Calculated properties

According to TPSS, TaWCN (space group Pmm2) (+2% biaxial strain in the (001) plane, other dimensions held) has a density of states within about 0.2 eV of the Fermi level of 0.072 states/eV per atom.